Computed values

L12 Pt3Sn (space group Pm-3m), (111) surface
functional: PET-MAD, on structures that it relaxed and DFT didn't
remark: on (111), with the saddle 0.67 eV below the gas
H2S dissociation barrier starting from the gas-phase molecule, with energies and relaxed structures from a machine-learned interatomic potential: 0.00 eV